## orthorhombic Ba3Pd4Si4 (barium palladium silicide) in Immm, No. 71
r2SCAN meta-GGA results
electrons per atom (filled shells, Ba 5p): 6.0
band centre from the Fermi level (filled shells, Ba 5p): -13.37 eV
electrons per atom (filled shells, Pd 4d): 9.4
band centre from the Fermi level (filled shells, Pd 4d): -3.38 eV
electrons per atom (filled shells, Si 3p): 3.2
band centre from the Fermi level (filled shells, Si 3p): -2.65 eV

## Ti6ZnAl2 in C2/m
r2SCAN meta-GGA results
shear modulus: 55.9 GPa
Young's modulus: 145 GPa
Poisson ratio: 0.30
density: 4.55 g/cm³
hydrostatic bulk modulus: 119 GPa
universal anisotropy index: 4.8